{"formula": "monoclinic Hf2ZrTi3N6", "sg": "C2/m, monoclinic", "xc": "r2SCAN meta-GGA", "remark": "without LO-TO splitting", "highest-frequency Γ mode without LO–TO splitting [cm-1]": 551}
{"formula": "trigonal RaCd2Sb2", "sg": "P-3m1, trigonal", "xc": "PET-MAD-S 1.6 (machine-learned potential)", "remark": "without LO-TO splitting", "highest-frequency Γ mode without LO–TO splitting [cm-1]": 145}
{"formula": "K2GaF5", "sg": "P4/mmm", "case": "on the lattice of K2AlF5", "xc": "r2SCAN meta-GGA", "remark": "without LO-TO splitting", "highest-frequency Γ mode without LO–TO splitting [cm-1]": 698}
{"formula": "RuAlO4", "sg": "P21/c", "xc": "r2SCAN meta-GGA", "remark": "doubtful; without LO-TO splitting", "highest-frequency Γ mode without LO–TO splitting [cm-1]": 795}